Formula; Case; Theory; Remark; ⁷¹Ga quadrupolar coupling constant C_Q [MHz]
low-density amorphous InGaZnO4 (4.75 g/cm³); Ga atom (bonded to 4 O at 1.77 to 1.91 Å), melt-quench model no. 4, without defects; r²SCAN with semicore states; "such values missed their lab check; a learned potential made the glass"; -27.9